First-principles data

Calculations on lithium hexafluoromanganate(IV) (P-3m1) with DFT-PBEsol yield a largest spin moment on one atom of 2.390 μB.